First-principles data

neodymium nickel antimonide NdNiSb$_2$ [P4/nmm]
functional: hybrid DFT (HSE06)
magnetic moment per atom: 0.78 μB/atom

Fe5S4 [I4/m]
functional: MS1
magnetic moment per atom: 0.36 μB/atom

thallium nickelate [Pnma]
functional: DFT (r2SCAN)
magnetic moment per atom: 0.20 μB/atom

BaIrPtS2O4 [C2]
functional: DFT (PBEsol)
magnetic moment per atom: 0.14 μB/atom

Co-Pd-Cu-Sn compound CoPdCuSn [P3m1], (11$\bar{2}$0)-oriented surface, slab thickness = 3.9 Å
functional: hybrid DFT (HSE06)
magnetic moment per atom: 0.52 μB/atom

Mn-Co-Pt-Ga compound MnCoPtGa, (110)-cut slab, roughly 8 Å in thickness, outermost Co sites occupied by Ir
functional: hybrid DFT (HSE06)
magnetic moment per atom: 1.32 μB/atom

palladium copper germanide Pd$_6$Cu$_5$Ge, (010)-cut slab, ~13 Å thick, indexed on the ordered crystal's axes, outermost Cu replaced by Ni
functional: DFT (PBEsol)
magnetic moment per atom: 0.11 μB/atom

Heusler InCu$_2$Ho
functional: HSE03
magnetic moment per atom: 0.87 μB/atom

lithium chromium selenide LiCrSe$_2$, (11$\bar{2}$0)-cut slab, approximately 7 Å thick, {110} in cubic notation, with potassium replacing the outermost lithium
functional: DFT (PBEsol)
magnetic moment per atom: 0.75 μB/atom

Mg-Ni compound MgNi$_3$ [P6$_3$/mmc], (0001)-oriented surface, slab thickness = 8.2 Å
functional: DFT (LDA)
remark: doubtful
magnetic moment per atom: 0.31 μB/atom

neptunium ruthenium silicide NpRu$_2$Si$_2$ [I4/mmm], (100)-oriented surface, slab thickness = 6.2 Å
functional: DFT (r2SCAN)
magnetic moment per atom: 0.80 μB/atom

Co4Ni5 [I4/mmm]
functional: HISS
magnetic moment per atom: 1.29 μB/atom